According to MACE-MPA-0 (machine-learned potential), hexagonal As2 Mo1 Ni1 in No. 194 has a formation energy from the elements of -0.28 eV per atom.
According to WC, hexagonal Au1 B2 in No. 191 has a formation energy from the elements of 0.68 eV per atom.